When initially bare Ru(10-10), after adsorbing 2.2 N per nm² (0.92 nm² cell) is calculated with r2SCAN+rVV10 (remark: from a provisional projection; r2SCAN+rVV10's magnetism here may be an artefact), the mean ICOHP of the intact back bonds to Ru before the modification (surface Ru bonded to 1 N of the added atoms) is -1.61 eV and the mean ICOHP of the intact back bonds to Ru after the modification (surface Ru bonded to 1 N of the added atoms) is -1.39 eV.